[r2SCAN ΔSCF] non-crystalline In–Ga–Zn oxide with [In]:[Ga]:[Zn] = 1:1:2, defect-free, melt-quenched sample 3 (remark: such values missed their lab check; a learned potential made the glass): change in the mean binding-energy difference O 1s less In 3d (relative to crystalline In2O3) = 0.15 eV, change in the mean binding-energy difference O 1s less Ga 2p (relative to crystalline β-Ga2O3) = -0.25 eV, change in the mean binding-energy difference O 1s less Zn 2p (relative to crystalline ZnO) = -0.37 eV
[B2GP-PLYP-D3(BJ)//ωB97X-D3(BJ)] electron-attachment-induced cleavage of vapor-phase GeHI₂ into neutral GeI₂ and the atomic hydrogen anion (remark: not checked against measurements): thermochemical threshold energy at 0 K = 0.91 eV
[r2SCAN+rVV10] vacuum-separated HfO₂ (100) slab containing 6 cation layers and constructed from the monoclinic structure (space group P21/c), each surface carrying 2 added HF per 27 Å² (remark: not checked against measurements): spacing between cation layers 1 and 2 (counted from the surface, mean of both faces) = 2.247 Å, spacing between cation layers 2 and 3 (counted from the surface, mean of both faces) = 2.782 Å, spacing between cation layers 3 and 4 (counted from the surface, mean of both faces) = 2.242 Å
[PBEsol ΔSCF on r2SCAN+rVV10 geometries] amorphous SiO2 with 4.1 OH per nm², Si atom (in Cl2Si; bonded to 2 Cl, and to O and Si of the surface) of reacted SiCl2 (inserted into a surface Si-O bond), coverage 0.69 per nm² (remark: its lab check passed, but had no case like this; one small patch, and a learned potential made the glass; the surface is metastable, as it has a lower form; other products may be lower): core-level Si 2p3/2 binding energy (from the vacuum level of the adsorbate-free surface, calibrated to one measured line) = 108.30 eV, core-level Si 2p3/2 binding-energy shift (relative to the substrate's own line) = -0.29 eV